| crystal | space group | system | functional | remark | result |
|---|---|---|---|---|---|
| HfO₂ (hafnium(IV) oxide) | Pca2₁ | Lu substitutional on Hf, charge 0, spin 1/2, about C1 symmetry, nucleus: O with 2 Hf at 2.03 to 2.14 Å and 1 Lu at 2.43 Å, 2.34 Å from the atom with the most spin | r²SCAN on HSE06 geometries | a lower, rearranged state exists; the defect's images may have set the spin's place; the electron may be partly the host's own | oxygen-17 quadrupole coupling constant (QCC) -6.42 MHz; integrated spin magnetization in the atom's Voronoi volume 0.394 electrons |
| β-gallium sesquioxide | - | Sr substitutional on Ga, charge +2, spin 3/2, on the Ga site with 6 O at a mean 2.00 Å, about Cs symmetry, nucleus: O with 2 Ga at 1.87 Å and 1 Sr at 2.34 Å, 3.82 Å from the atom with the most spin | HSE06 | a lower, rearranged state exists; a state with opposed spins is lower; the ground state is unsure; the sign means little, as η is near 1 | oxygen-17 quadrupole coupling constant (QCC) -7.11 MHz; EFG asymmetry (V_xx − V_yy)/V_zz 0.92 |